{"compound": "AuAl2 (C1) at Al richness 0.9", "method": "GGA-PBE", "spread of the work function Φ [meV]": 152, "average surface stress [N/m]": 0.340}